Calculated properties

| formula | symmetry | case | method | remark | result |
|---|---|---|---|---|---|
| Ta2Se3 | P2_1/m, #11 | biaxial ε∥ = -3%, (010) plane | DFT (LDA) | - | density of electronic states g(E) within roughly 0.2 eV on either side of the Fermi level 0.395 states/eV per atom; energy relative to the unstrained structure 24.99 meV per atom; mean biaxial stress (tension positive) -7.111 GPa |
| ordered Sr0.5Ca0.5O | P4/mmm, #123 | 2 GPa | rigid-ion Morse (force field) | without LO-TO splitting | highest-frequency Γ mode without LO–TO splitting 509 1/cm |
| SrMg2As2 | P-3m1, #164 | +4.5% axial strain in the [0001] direction | DFT-PBEsol | - | unit-cell parameter a 4.365 Å; cell length c 7.673 Å; density 3.752 g/cm3; mean distance to the closest neighbouring atom 2.772 Å; minimum first-shell distance around As 2.659 Å; largest As–ligand distance in the first coordination shell 2.794 Å |
| InGaB2N4 | Amm2, #38 | +2.4% axial strain in the [010] direction | DFT-PBEsol | - | lowest ω_opt(Γ) (< 0 if imaginary) 110.2 1/cm; ε∞ (isotropic average) 6.420; orientationally averaged refractive index in the long-wavelength limit 2.534 |
| Mn2CoNi9 | P-3m1, #164 | - | DFT (r2SCAN) | without LO-TO splitting | highest-frequency Γ mode without LO–TO splitting 302 1/cm |
| Ca3Al4Ga2 | P-62m, #189 | - | PBEsol+SOC | doubtful: it includes the strain energy of another functional's geometry | E_f -0.37 eV per atom |
| CaAuSi | P-6m2, #187 | - | PET-OMat-S (machine-learned potential) | - | E_f -0.67 eV per atom |
| Zn2GeTe4 | I-42m, #121 | -0.75% axial strain in the [100] direction | B3PW91 | - | theoretical electronic band gap 1.72 eV |